Calculated properties

## bare Si(001)-2×1, band of the rock of CH3 bonded to Si (mixed with the wag of SiH2 bonded to C and Si; 2 modes per cell) at the reacting site after the step SiH3CH3(g) → SiH2CH3* + H* (at the two atoms of one dimer (bare Si and bare Si)), 2.4 nm² cell
PBEsol results
remark: not checked against measurements; the product may have lower forms; rough, from few k-points
infrared band strength per cell, summed over the two in-plane axes: 200 km/mol

## α-cristobalite SiO2(101) with 4.9 single silanols per nm², band of the bend of OH bonded to Si (mixed with the motion of the slab's own bonds; the 2nd highest in wavenumber of 3 such; one mode per cell) at the reacting site before the step Hf-O-H* + HfCl4 → Hf-O-HfCl3* + HCl (earlier: HfCl4 binds at O-H and loses Cl as HCl, then H2O replaces the grafted group's Cl with OH, releasing HCl (three times)), 1.6 nm² cell
rev-vdW-DF2 results
remark: not checked against measurements
absolute IR intensity A per cell (E-field perpendicular to the surface): 3.4 km/mol